Simulation summary

With r2SCAN, we obtain for dissolved V in RuAl (space group Pm3̄m, cubic) (Δμ_i ≤ 0 and vacancy E_f ≥ 0 as the only bounds on the rich limits, no limits from other compounds) (remark: this method missed its lab check; this route is in doubt) a Ru-rich equilibrium activation enthalpy of diffusion via V_Ru, with its most stable site as the zero of energy of 5.44 eV, a Q (V_Al mechanism, equilibrium, Ru-rich, from the most stable site) of 6.07 eV, a Q (V_Ru mechanism, equilibrium, Al-rich, from the most stable site) of 1.83 eV and an Al-rich equilibrium activation enthalpy of diffusion via V_Al, with its most stable site as the zero of energy of 8.15 eV.

Calculations on dissolved Ni in RuSi (space group Pm3̄m, cubic) (Δμ_i ≤ 0 and vacancy E_f ≥ 0 as the only bounds on the rich limits, no limits from other compounds) with r2SCAN (remark: this method missed its lab check; this route is in doubt) yield a Ru-rich equilibrium activation enthalpy of diffusion via V_Ru, with its most stable site as the zero of energy of 4.43 eV and a Q (V_Ru mechanism, equilibrium, Si-rich, from the most stable site) of 4.09 eV.